formula, space group, case, method, remark, result
Pd12Au3Sb, "P4/mmm, tetragonal", "Sb_Pd^{0} defect (site 3 of 5), relative to the pure elements, supercell of 32 atoms", PET-OMat-S (machine-learned potential), -, formation energy -1.03 eV
WAl5, "C2/c, monoclinic", "Ta_W defect, sublattice concentration 1/6", AM05, doubtful: it includes the strain energy of another functional's geometry, substitution energy -0.40 eV
V2CoGa, "P4/mmm, tetragonal", "Ru_Co defect, sublattice concentration 1/8", r2SCAN+rVV10, doubtful: it includes the strain energy of another functional's geometry, substitution energy -1.88 eV
CuMn4GaSe8, "I-4m2, tetragonal", "V_Se^{0} defect (next to 1 Ga and 3 Mn), 28-site supercell", DFT (PBEsol), -, density of states within about 0.4 eV of the Fermi level 0.634 states/eV per atom; spin polarisation near the Fermi level 3.65 %; net spin moment of the cell 29.01 μB; largest spin moment on one atom 3.630 μB
TiNb2Ru3, "P4/mmm, tetragonal", "(101) surface plane, 11.6 Å thick film", HISS, doubtful: it includes the strain energy of another functional's geometry, surface energy 2.72 J/m²
BPSe4, "I-4, tetragonal", "P_i^{0} defect, relative to the pure elements, supercell of 30 atoms", DFT (PBEsol), -, formation energy 1.70 eV
WMo3STe7, "P1, triclinic", "Bi_Te defect (site 7 of 7), sublattice concentration 1/28", r2SCAN+rVV10, -, calculated widest gap near the Fermi level 0.567 eV; calculated gap between filled and empty levels 0.073 eV
Zr2Ti2CuAg, "P4mm, tetragonal", -, PET-OMat-S (machine-learned potential), -, bulk modulus 101 GPa